Calculated properties

crystal	system	theory	remark	base-10 logarithm of the forward reaction rate constant in s⁻¹ at 200 °C	base-10 logarithm of the forward reaction rate constant in s⁻¹ at 300 °C	base-10 logarithm of the forward reaction rate constant in s⁻¹ at 400 °C
reaction Ru(dmpd)2* → Ru(dmpd)* + dmpd* on Ru(0001) precovered with 0.6 dmpd per nm²	1.59 nm² cell, dmpd: 2,4-dimethylpentadienyl	harmonic transition-state theory on RPBE//rev-vdW-DF2	the path may rise further; only an estimate, as no saddle converged; may be too fast, as any rise to the separated fragments isn't counted; the reactant is unbound in this method, so this means little	1.4	3.5	5.0